DFT results

compound & symmetry & case & measured & functional & remark & result \\
\hline
rock-salt PbTe & Fm-3m & - & formation enthalpy -69.1 kJ/mol & r²SCAN & doubtful: it includes the strain energy of another functional's geometry & ΔEf -0.5 eV per atom \\
TaW(010) slab & #67 & 11.5 Å slab & - & r²SCAN & - & DOS within ~0.2 eV of EF 0.782 states/eV per atom \\
γ-GaSe & R3m & sheet, 2 layers & GaSe (phase not stated): electron affinity 3.35 eV & r2SCAN+D3(BJ) & - & E_vac − E_CBM 3.7 eV \\
In2PSb(11-20) slab & #166 & 8.0 Å slab & - & GGA-PBE & - & electron work function 4.1 eV \\
CuCrTe2 & #115 & nanosheet, number of layers: 3 & - & rev-vdW-DF2 & - & average nearest-neighbour interatomic distance 2.633 Å; thickness excluding van der Waals radii 15.56 Å; avg. interlayer spacing 6.069 Å \\
chalcopyrite CdGeP2 & #122 & point defect Tl_Cd, 1 in every 8 substituted & - & SevenNet-l3i5 (machine-learned potential) & - & substitution energy 0.7 eV \\
Al2AsSb & R3m & (11-20) surface, 12.7 Å film & - & HSE & - & ionization potential 5.4 eV \\
Pt2Bi3Sb & #148 & point defect Al_Sb, 1 in every 4 substituted & - & r²SCAN & - & DOS within ~0.4 eV of EF 0.382 states/eV per atom \\
SnPtS2Se2 & Pm & sheet, 1 layer & - & r2SCAN+rVV10 & - & ΔEf -0.4 eV per atom \\
Nb2W3Mo2 & #42 & point defect Ta_Mo (site 1 of 2), 12.5% Ta-doped & - & GGA-PBE & - & lattice constant a 3.200 Å; b-axis lattice constant 4.546 Å; unit-cell parameter c 31.98 Å; average distance from the dopant site to its 8 nearest neighbors 2.770 Å; atomic volume change ΔΩ/Ω0 0.428 % \\
GaAl2As3 & I-4m2 & (100) surface, 4.0 Å film & - & LDA & - & E_vac − E_CBM 3.8 eV \\
Bi4Sb4Se6Te5S & #6 & - & - & PBE+D3(BJ) & doubtful & direction-averaged hole mass mh (harmonic mean) 0.189 mₑ \\
RhCo(10-11) slab & #166 & 4.5 Å slab & - & GGA-PBEsol & - & average nearest-neighbour interatomic distance 2.429 Å; slab thickness between the outermost nuclei 3.675 Å; shortest interatomic contact 2.360 Å \\
CdGeI6 & #149 & - & - & PBE+D3(BJ) & - & lattice constant a 7.060 Å; unit-cell parameter c 6.816 Å; ρ_calc 5.342 g/cm^3; average nearest-neighbour interatomic distance 2.815 Å; avg. interlayer spacing 6.816 Å \\
ilmenite-type ZnTiO3 & #148 & point defect Sn_Ti, 1 in every 8 substituted & undoped ZnTiO3 (R-3): band gap 3.06 eV & GGA-PBEsol & - & computed widest band gap in the vicinity of the Fermi level 3.090 eV; computed HOMO-LUMO gap 3.090 eV \\
CdHg3Se4 & #111 & point defect Mg_Hg (site 2 of 2), 1-in-12 doping, with -0.5% equibiaxial strain parallel to (001) & - & r2SCAN+D3(BJ) & doubtful: it includes the strain energy of another functional's geometry & substitution energy -2.4 eV \\
ilmenite-type MgSnO3(0001) slab & #148 & 18.8 Å slab & - & PBE+D3(BJ) & doubtful: it includes the strain energy of another functional's geometry & surface energy 1.2 J m-2 \\
Bi3SbTe6 & Cm & neutral Te vacancy (site 2 of 6), 30-atom cell, from the pure elements & - & PBE+D3(BJ) & - & defect formation enthalpy ΔHf 1.9 eV \\
WMoS2Te2 & P-6m2 & Cr substituting for Mo, under -1.6% of biaxial strain in the (0001) plane (on the ordered crystal's own axes), 1 in 4 & - & rVV10 & - & substitution energy 0.9 eV \\
Al6P4AsSb & #8 & - & - & HSE06@PBE & - & computed widest band gap in the vicinity of the Fermi level 1.665 eV; computed HOMO-LUMO gap 1.665 eV \\
VSe2 & #164 & - & - & LDA & - & DOS within ~0.4 eV of EF 0.687 states/eV per atom; largest single-site spin moment (m_max) 0.000 μ_B \\
MgCdZnS3 & #156 & neutral point defect v_Zn, 24-atom host supercell & - & GGA-PBEsol & doubtful: the moment doesn't fit the electron count, so bands are partly filled on this k-mesh & total magnetic moment per cell 1.7 μ_B; largest single-site spin moment (m_max) 0.253 μ_B \\
InGaN2 & - & (11-20) film, about 8 Å thick (on the ordered crystal's own axes), with Sb for the outermost In & - & GGA-PBE & - & ionization potential 5.0 eV \\
Li6CdBr8 & #225 & - & - & GGA-PBEsol & - & electron effective mass m* 0.35 mₑ \\
Ge3C & #186 & neutral point defect v_Ge (next to 1 C), carbon-rich, 32 atoms/cell & - & revTPSS & doubtful: it includes the strain energy of another functional's geometry & defect formation enthalpy ΔHf 0.8 eV \\
GeSi2C2Sn & I-4m2 & - & - & GGA-PBEsol & - & ΔEf 0.4 eV per atom \\
ScInGa2N4 & #1 & - & - & GGA-PBE & doubtful: it includes the strain energy of another functional's geometry & ΔEf -0.6 eV per atom \\
CdGa2Se4 & #111 & - & - & MACE-MPA-0 (machine-learned potential) & - & ΔEf -0.6 eV per atom \\
WMoTe4 & #6 & neutral point defect v_W (site 1 of 2), supercell size: 24 atoms, reference: pure elements & - & vdW-DF-C09 & doubtful: it includes the strain energy of another functional's geometry & defect formation enthalpy ΔHf 1.6 eV \\
MgIn2Se4 & R-3m & neutral In interstitial, 28-atom cell, from the pure elements & - & PET-OMat-S (machine-learned potential) & doubtful: it includes the strain energy of another functional's geometry & defect formation enthalpy ΔHf 1.4 eV \\
YAgIn & I4mm & (110) surface, 7.4 Å film & - & PET-OMat-S (machine-learned potential) & - & surface energy 0.7 J m-2 \\
HfTa2C3 & #139 & - & - & r2SCAN+D3(BJ) & - & DOS within ~0.4 eV of EF 0.275 states/eV per atom \\